gaseous HfBr(NMe2)2⁻, singlet, anion of: bromobis(dimethylamido)hafnium by ωB97X-D3(BJ) -> Hf-Br distance 2.579 Å, Hf-N distance (center to ligand) 2.059 Å, smallest Br-Hf-N angle 122 degrees, largest Br-Hf-N angle 132 degrees, N-Hf-N angle 105 degrees